Calculated properties

When the (010) surface of MgHgZnTe3 [Cm] (6.7 Å film) is calculated with HSEsol, the electron affinity is 3.47 eV.

When a (10-10) slab of Al2Mo3Ti3 [R32, no. 155] (film 10.2 angstroms in thickness) is calculated with DFT-HSE06, the calculated band gap is 0.00 eV.

We ran MGGAC on As substituting for Ge in CoGaGe [Pnma] (12.5% As) and found that its density of states within about 0.4 eV of the Fermi level is 0.559 states/eV per atom.

When a sheet of H4Al2Si2O9 [P1] (2 layers) is calculated with PBEsol+D3(BJ) (remark: doubtful), the ionization potential is 8.19 eV.